Computed values

A thin film exposing the (110) face of MgAuIn (thickness ~9 Å, Hg replacing the outermost Au atoms) was studied in optB88-vdW, where its electron work function equals 4.28 eV.

ordered HgS0.4Se0.6 (space group Cm) was studied in DFT-PBEsol, where its V/N equals 27.6 A^3/atom.

Within EAM (force field), Pt3Pd (space group P63/mmc) (remark: without LO-TO splitting) is found to have a maximum zone-center phonon frequency (no LO-TO splitting) of 188 1/cm.

Within DFT-r2SCAN, the (001) surface plane of CaV2O6 (calcium metavanadate) (space group C2/c) (5.6 Å thick) is found to have a calculated min. direct gap of 3.091 eV.

Within DFT (LDA), the (10-11) surface of La4InGa2 (space group R-3m) (4.5 Å film) is found to have a density of states within about 0.2 eV of the Fermi energy of 1.473 states/eV per atom.

Tl2ZrBr6 (space group R-3) was studied in HSE06+BSE, where its binding energy E_bind of the lowest momentum-direct exciton equals 0.866 eV, its energy of the first bright exciton equals 3.009 eV and its BSE refractive index at 589 nm equals 2.434.

Within DFT-PBEsol, the (010) surface plane of Gd2Si2O7 (gadolinium disilicate) (space group P21/c) (16.5 Å thick) is found to have an average nearest-neighbor distance ⟨dNN⟩ of 1.745 Å, a geometric slab thickness excluding atomic radii of 15.38 Å and a shortest interatomic distance d_min of 1.615 Å.

K on the Ba site (K_Ba) in Ba2Pt6GaGe (space group R-3m) (site fraction 1/6) was studied in r²SCAN+SOC, where its density of states within about 0.4 eV of the Fermi energy equals 0.354 states/eV per atom.

The (100) surface of CaRuBN (space group P4/nmm) (3.6 Å film) was studied in DFT-HSE06, where its electron work function equals 2.81 eV.

A neutral vacant Cd site (Va_Cd) (site 4 of 5) in Cd5HgS4Se2 (space group P3m1) (periodic cell with 36 atoms) was studied in DFT-r2SCAN (remark: doubtful: the moment doesn't fit the electron count, so bands are partly filled on this k-mesh), where its total spin magnetic moment of the cell equals 1.556 μ_B and its largest atomic spin magnetic moment equals 0.267 μ_B.

Within DFT-r2SCAN, neutral H in an interstitial position (H_i) in Zr4RhCo (space group I422) (pure-element reservoirs, 24-atom supercell) is found to have a defect formation energy of -0.80 eV.

Within PET-OMat-S (machine-learned potential), V2IrCo2 (space group P4/mbm) is found to have a V/N of 12.3 A^3/atom.